RPBE at r2SCAN's lattice gives a F–Si defect pair (F_C–Si_C) in 4H-silicon carbide in P63mc, hexagonal (4H polytype, charge 0, C1 symmetry, atom: the defect's F, with 1 Si as neighbours) a largest wavenumber from the one-atom partial Hessian (rest of the lattice frozen) of 451 1/cm.